First-principles data

crystal & case & method & smallest distance between an aluminum atom and any rhodium atom [Å] & net atomic charge of the Al solute from Bader analysis [e] & normal expansion relative to the clean grain boundary [Å] \\
\hline
Al-decorated Σ3(111)/[1-10] coherent twin GB in fcc-Rh & on Rh sites, solute coverage 3.2 atoms/nm² & r²SCAN & 2.66 & 2.11 & 0.00 \\